Simulation summary

1T-RhTe2 in P-3m1, Br substituting for Te, 1 in 18 by DFT-LDA (remark: doubtful: it includes the strain energy of another functional's geometry) => substitution energy -0.73 eV
ordered Zr0.2Ti0.8N in C2/m, lead at the titanium position (site 2 of 2), 1 in 12 by DFT-LDA (remark: doubtful: it includes the strain energy of another functional's geometry) => substitution energy 8.99 eV
Na6ZnSe4 (sodium zinc selenide) in P6_3mc, sulfur at the selenium position (7-fold site), 1 in 16 by SevenNet-l3i5 (machine-learned potential) => substitution energy -0.05 eV
hexagonal WC in P-6m2, oxygen at the carbon position, 1 in 18 by r2SCAN meta-GGA => substitution energy -1.81 eV
TiNb3Al2C2 (titanium niobium aluminum carbide) in P3m1, zinc at the aluminum position (next to 6 Al, 3 Nb and 3 Ti), 1 in 8 by PET-OMAD-S (machine-learned potential) => substitution energy 0.66 eV
Hf-Zr compound Hf5Zr in P-6m2, scandium at the hafnium position (site 2 of 3), 1 in 20 by DFT (PBE) (remark: doubtful: it includes the strain energy of another functional's geometry) => substitution energy -0.23 eV
InAlGaScO6 in R3, zinc at the aluminum position, 1 in 4 by DFT (PBE) (remark: doubtful: it includes the strain energy of another functional's geometry) => substitution energy 5.82 eV
GeBi2S2Te2, selenium at the sulfur position (6-fold site) in a sheet, 1 in 8 by revTPSS (remark: doubtful: it includes the strain energy of another functional's geometry) => substitution energy 0.01 eV
PtSnS2Se2 in Pm, antimony at the tin position, 1 in 4 by PBE+D3(BJ) => substitution energy 0.96 eV
Pb4S3Se in Pmmm, P substituting for Se, 1 in 4 by DFT (PBEsol) (remark: doubtful) => substitution energy 1.60 eV
ordered Sn0.5Ge0.5 in R-3m, indium at the tin position, 1 in 14 by DFT (PBEsol) => substitution energy 0.28 eV
GeSSe, I substituting for S in a sheet, 1 in 12 by PET-OMat-S (machine-learned potential) => substitution energy -0.35 eV
GaAl in Aem2, Cd substituting for Ga, 1 in 16 by MACE-MPA-0 (machine-learned potential) => substitution energy 0.36 eV
MoTiS2Se2 in P-6m2, nitrogen at the sulfur position, 1 in 8 by MACE-MPA-0 (machine-learned potential) (remark: doubtful: it includes the strain energy of another functional's geometry) => substitution energy 0.93 eV
Mo2S3Se in P3m1, F substituting for S (site 2 of 3), 1 in 12 by DFT (PBE) (remark: doubtful: it includes the strain energy of another functional's geometry) => substitution energy -0.35 eV
ordered Sn0.5Ge0.25Si0.25 in R3m, indium at the tin position (next to 1 Si and 3 Sn), 1 in 14 by PET-OMat-S (machine-learned potential) => substitution energy 0.16 eV